Within rev-vdW-DF2//r2SCAN+rVV10, the reaction Ru(EtCp)* + H2 → RuH(EtCp)* + H* (with that H on an atom that held the fragment) on amorphous Al2O3 with 7.2 OH per nm² after the reaction O-H* + Ru(EtCp)(dmpd) → O-Ru(EtCp)* + Hdmpd (in-plane cell area 1.11 nm²) (remark: not checked against measurements; one patch of a glass that a learned potential made; the slab has a lower form) is found to have a transition-state energy (relative to the separated reactants) of 0.61 eV and a reaction energy (from the separated reactants to the adsorbed products) of 0.19 eV.